DFT results

r²SCAN predicts that tetragonal Zr2CoNi9 [P4/mmm] has a nearest neighbours (Co–Ni) of 2.46 Å, a nearest neighbours (Ni–Ni) of 2.46 Å and a nearest neighbours (Zr–Ni) of 2.59 Å.